DFT results

- a-InGaO (In:Ga = 1:5), Ga atom (bonded to 4 O; 2.88 Å from the defect) at an O vacancy holding two H (charge +2; as one H on metal and a hydroxyl; the missing O was bonded to 3 Ga; nearest metals Ga at 1.9 Å, Ga at 2.2 Å, Ga at 2.3 Å, In at 3.5 Å and Ga at 3.7 Å): HSE06 on r2SCAN geometries (remark: such values missed their lab check; a learned potential made the glass) ⁷¹Ga QCC (C_Q) -16.0 MHz
- TiO2(110) (rutile, initially clean) + 7.8 HBr(ads) per nm², removal of one surface atom as TiBr4(g), 1.15 nm^2 surface supercell: HSE06//r2SCAN+rVV10 (remark: not checked against measurements; a rebuilt layer, which a real surface needn't reach; an upper bound; sensitive to the slab's thickness) energy cost of removal at the easiest site found, with any ligands abstracted from the surface 0.64 eV
- amorphous oxide with a metal composition of In:Ga:Zn = 2:1:3, O atom (of a hydroxyl; neighbours Ga at 1.91 Å (which has 4 O), Zn at 2.23 Å (5 O), In at 2.30 Å (6 O); H at 1.012 Å; 1.01 Å from the defect) at interstitial H (charge +1; as a hydroxyl; nearest metals Ga at 2.2 Å, Zn at 2.4 Å, Zn at 2.6 Å, Ga at 2.9 Å and In at 2.9 Å): r2SCAN (remark: such values missed their lab check; a learned potential made the glass) oxygen-17 quadrupolar coupling C_Q 4.03 MHz, asymmetry η_Q of the quadrupole coupling tensor 0.76
- clean GaN(10-10) surface, Ga atom (in CH3Ga; bonded to C, and to 2 N and Ga of the surface) of reacted GaMe3 (split into CH3Ga (on Ga and N) and 2 × CH3 (on Ga)), 1.01 nm⁻² coverage: r2SCAN ΔSCF on r2SCAN+rVV10 geometries (remark: its lab check passed, but had no case like this; other products may be lower) Ga 2p3/2 chemical shift referenced to the substrate's own Ga 2p3/2 line 1.56 eV, initial-state Ga 2p3/2 chemical shift referenced to the substrate signal 1.45 eV, final-state contribution to the Ga 2p3/2 core-level shift relative to the substrate peak 0.11 eV
- ferroelectric orthorhombic HfO2, nitrogen-for-oxygen substitution (N_O), O site in a shell of 3 Hf, mean radius 2.10 Å, charge states +2 and +1 with net moments of 1 μB and 0 μB respectively, the +1 state being metastable: r2SCAN (remark: such energies were too low in their lab check) classical (Franck-Condon) emission energy for radiative electron capture at charge +2 2.47 eV, vertical electron photoionization energy of the defect in charge state +1 4.79 eV, vertical emission energy for recombination of a valence band hole with the defect in charge state +1 0.15 eV, vertical optical ionization energy, hole to the valence band, initial charge state +2 2.47 eV
- wurtzite AlN (space group P6_3mc), manganese-for-aluminum substitution (Mn_Al), charge 0, spin 2, about C3v symmetry, nucleus: Al with 4 N at 1.86 to 1.90 Å, 3.13 Å from the atom with the most spin, mean of 6 alike: DD-PBE0 on HSE06 geometries (remark: the isotropic part lacks core polarization) isotropic ²⁷Al HFCC 4.49 MHz, b(²⁷Al) = (A_∥ − A_iso)/2 0.68 MHz
- wurtzite CdS (P63mc) with Al on 6.25% of the Cd sites (1.2×10²¹ cm⁻³), periodic array of neutral dopants, at the undoped r2SCAN+rVV10 lattice, no spin-orbit coupling: TASK on r2SCAN geometries (remark: not checked against measurements) doping-induced shift of the lowest VBM-derived level -0.568 eV, spectral weight of the lowest VBM-derived level 8 %, energy of the second-lowest VBM-derived level in the doped crystal relative to the undoped VBM -0.064 eV, VBM spectral weight (second split component from the bottom) 80 %
- free-standing Hf0.5Zr0.5O2 slab (parent phase: polar orthorhombic Pca21, orientation: (100), cation layers: 6), +3% in-plane biaxial strain, no adsorbates, polar axis along [001], Hf and Zr on alternating planes: r2SCAN+rVV10 (remark: not checked against measurements; it may have no barrier to the lower form; only metastable) surface stress f_xx (x along the 5.19 Å cell edge, tensile > 0) -2.97 N/m, surface stress component perpendicular to the 5.19 Å axis (positive in tension) -3.54 N/m, shear surface stress along the 5.19 Å cell edge (absolute value) 0.89 N/m
- alpha-TeO2 (space group P4_12_12), palladium interstitial defect (Pd_i), using elemental reference phases for the atomic chemical potentials: rev-vdW-DF2 with HSE06 band edges (remark: a lower state may be missing; not checked against measurements) defect formation energy at mid-gap 2.34 eV, most stable charge state with the Fermi level at midgap 0.00 e
- Al(CH3)3 adsorbed on Rh(111) precovered with 1.3 acac per nm², 1.57 nm² cell, acac: acetylacetonate: optB88-vdW//rev-vdW-DF2 (remark: the same calculation in rev-vdW-DF2 missed its lab check on clean surfaces) energy of adsorption (negative = exothermic) -2.14 eV
- NH3* → NH2* + H* on Ir(211) at a MeCp precoverage of 1.6 nm⁻², cell cross-section 1.82 nm^2: optB88-vdW//rev-vdW-DF2 (remark: the same calculation in rev-vdW-DF2 missed its lab check on clean surfaces' barriers; any barrier to entering the layer is left out) E_TS − E(gas-phase reactant) -0.20 eV
- reaction PH* → H* + P* on Al/Cu-terminated η2-CuAl(001) (axes b < c < a): harmonic transition-state theory on r2SCAN+rVV10//rev-vdW-DF2 (remark: the same calculation in rev-vdW-DF2 missed its lab check on barriers) base-10 logarithm of the forward reaction rate constant in s⁻¹ at 200 °C 8.4, base-10 logarithm of the forward reaction rate constant in s⁻¹ at 300 °C 9.2, base-10 logarithm of the forward reaction rate constant in s⁻¹ at 400 °C 9.8, 300 °C reverse rate constant per site at unit coverages, log10(k/s⁻¹) 4.9
- an O vacancy near the interface of SiO2 on relaxed Si0.5Ge0.5(001), 0.1 Å into the Si0.5Ge0.5 from interface 1, total charge 0, reaction: Si-Si + H2 → Si-H + H-Si: HSE06 (remark: one path at one site in one model; the reactants have a lower arrangement; not checked against measurements) E_a,fwd 1.55 eV, reaction energy -0.24 eV
- initially bare Al(111), then modified (added F: 4.8 per nm²), recoil ejection of F from the surface, kick along the outward normal to the F atom, which has 1 F-Al bond to the surface and is outermost, 0.83 nm² cell at 0 K: r2SCAN molecular dynamics (remark: not checked against measurements) outward kinetic energy of escaped fluorine (estimated, 8.143 eV recoil) 0.22 eV, outward kinetic energy of escaped fluorine (estimated, 10.14 eV recoil) 2.51 eV
- near-interface O_i at the Al0.25Ga0.75N(0001)/Al2O3 interface, 0.5 Å into the Al0.25Ga0.75N from interface 1, the Ga face, (0001), of Al0.25Ga0.75N against Al2O3, bonded to 1 Al + 3 Ga at charge +2, bonded to 1 Al + 2 Ga at charge -2: HSE06 (remark: one site in one model; a metastable level; includes a wider rearrangement of the stack; its depth differs with its charge; this method missed its lab check) energy of the 0/-1 transition level relative to the valence-band edge of Al0.25Ga0.75N 3.29 eV, (0/-1) charge transition level below the CBM of Al0.25Ga0.75N 0.42 eV, (0/-1) charge transition level above the VBM of amorphous Al2O3 3.52 eV, trap depth below the conduction band of amorphous Al2O3, 0/-1 transition 1.92 eV
- (V_O + N) near the interface of monolayer WSe2 with an overlying amorphous Al2O3 film, 1.7 Å deep in a-Al2O3, measured from interface 1: r2SCAN+rVV10 (remark: one site in one model; not checked against measurements) E_bind of N (isolated-atom reference, positive = stable against loss of the atom), same charge +1 with and without the atom 4.25 eV, E_bind of N (isolated-atom reference, positive = stable against loss of the atom), same charge 0 with and without the atom 4.86 eV, E_bind (free N atom reference, >0 = bound), E_F = E_VBM of single-layer WSe2 5.24 eV, E_b relative to an isolated N atom (positive if bound), E_F at midgap of monolayer WSe2 5.94 eV, E_b relative to an isolated N atom (positive if bound), E_F at the conduction-band minimum of monolayer WSe2 6.65 eV